Crystal	System	Theory	Remark	Bond dissociation energy at 0 K [eV]
SrF + F channel of gas-phase SrF₂ dissociation	-	ωB97M-V//ωB97X-D3(BJ)	not checked against measurements	5.94
gas-phase dissociation SiMeCl2 → SiMeCl + Cl	-	B2GP-PLYP-D3(BJ)//ωB97X-D3(BJ)	not checked against measurements	3.37
Nb(NH₂)₃(g) dissociating to Nb(NH₂)₂(g) and NH₂(g)	-	B2GP-PLYP-D3(BJ)//ωB97X-D3(BJ)	not checked against measurements	3.93
the gas-phase dissociation ICl2 → ICl + Cl	-	ωB97M-V//ωB97X-D3(BJ)	not checked against measurements	0.82
the gas-phase dissociation Hf(NEt2)2 → Hf(NEt2) + NEt2	-	B2GP-PLYP-D3(BJ)//ωB97X-D3(BJ)	not checked against measurements	3.91
gas-phase dissociation CH3CO → CMe + O	parent molecule: acetyl radical	r2SCAN-D4//ωB97X-D3(BJ)	not checked against measurements	7.94
gas-phase dissociation HfCp2F → HfCp2 + F	-	B2GP-PLYP-D3(BJ)//ωB97X-D3(BJ)	not checked against measurements; a ground state's spin is unsure	6.85
the gas-phase dissociation CF3CH2CF3 → CF3CH2 + CF3	parent molecule: 1,1,1,3,3,3-hexafluoropropane	ωB97M-V//ωB97X-D3(BJ)	not checked against measurements	4.24